Calculated properties

DFT (r2SCAN) predicts that cubic WMnRu2 (Fm-3m) has a size of the spin moment per manganese atom with spin-orbit interaction included of 3.87 μ_B, a size of the spin moment per ruthenium atom with spin-orbit interaction included of 0.41 μ_B and a total spin moment M_spin with spin–orbit coupling (SOC) of 4.76 μB per formula unit.
DFT (r2SCAN) predicts that orthorhombic NaLaSiO4 (Pnma) has a size of the La NMR quadrupolar coupling CQ of 81.1 MHz, a La NQR frequency ν_NQR (highest line) of 15.9 MHz, a principal component of the electric field gradient at the silicon site of 0.41 ×10²¹ V/m² and a quadrupole asymmetry parameter for silicon of 0.81.
DFT (r2SCAN) predicts that tetragonal NaCuSe (P4/nmm) has a theoretical bandgap energy of 0.6 eV.
DFT (r2SCAN) gives monoclinic La2RhSi2 (C2/m) a single-crystal elastic constant C46 of -4.0 GPa.